{"formula": "CaZn₂(O₂)(PO₄)₂", "sg": "Pbcn, no. 60", "xc": "DFT (r2SCAN)", "largest sphere-integrated spin magnetic moment [Bohr magnetons]": 0.56, "avg. spin splitting (VBM − 1 eV to VBM) [eV]": 0.003, "average spin splitting within 1 eV above the conduction band minimum [eV]": 0.00, "E(best non-AM order) − E(best AM order) [meV per magnetic atom]": 0.0}
{"formula": "La₃Ga₄Al₂", "sg": "C2/m, no. 12", "xc": "DFT (r2SCAN)", "maximum ρλ over the transport axes [×10⁻¹⁶ Ω m²]": 28.9}
{"formula": "CaAu₆Al₃", "sg": "P1, no. 1", "xc": "DFT (r2SCAN)", "optical dielectric constant (real part, 633 nm)": -15, "imaginary relative permittivity (2nk) at 633 nm": 17}
{"formula": "CsAgThSe₃", "sg": "Cmcm, no. 63", "xc": "r2SCAN+rVV10", "number of 5p electrons per cesium atom in filled states": 6.0, "normalized first moment of the occupied Cs 5p projected density of states about the VBM [eV]": -7.84, "number of 4d electrons per silver atom in filled states": 9.8, "normalized first moment of the occupied Ag 4d projected density of states about the VBM [eV]": -3.50, "number of 6d electrons per thorium atom in filled states": 2.3, "number of 5f electrons per thorium atom in filled states": 0.7}
{"formula": "Ca2MgAu4Al3", "sg": "P-4m2", "xc": "DFT (r2SCAN)", "optical dielectric constant (real part, 633 nm)": -15, "imaginary relative permittivity (2nk) at 633 nm": 13}
{"formula": "Li₂PbTiCl₈", "sg": "P-1, no. 2", "xc": "hybrid DFT (HSE06)", "theoretical min. direct gap [eV]": 2.54, "theoretical SOC-corrected band gap [eV]": 2.47, "theoretical min. direct gap (incl. SOC) [eV]": 2.49}
{"formula": "NaSrBi", "sg": "P-62m", "xc": "r2SCAN+rVV10", "principal EFG component V_zz at the Na site [×10²¹ V/m²]": -0.33, "η_Q(Na)": 0.62, "magnitude of e²qQ/h at the Na site [MHz]": 0.835, "highest ν_NQR(Na) [MHz]": 0.443, "principal EFG component V_zz at the Sr site [×10²¹ V/m²]": 4.26, "η_Q(Sr)": 0.11}
{"formula": "Pb₇Cl₂F₁₂", "sg": "P-6, no. 174", "xc": "r2SCAN shifted to the HSE06 gap", "direct optical absorption onset E_onset at 1 μm⁻¹ [eV]": 5.47, "theoretical absorption threshold measured from the band-gap energy [eV]": 0.08, "direct optical absorption onset E_onset at 10 μm⁻¹ [eV]": 5.71, "absorption coefficient at 589 nm from direct transitions [per μm]": 0.00, "maximum theoretical PV efficiency for a 0.5-micrometer-thick absorber (direct absorption only) [%]": 0.0}